Simulation summary

With GGA-PBEsol, we obtain for the point defect V_Al× (site 4 of 4) in Ga₂Al₄PAs₅ (space group Cm) (36 atoms/cell) (remark: doubtful) a M_tot per cell of 0.248 μ_B and a largest on-site spin moment of 0.043 μ_B.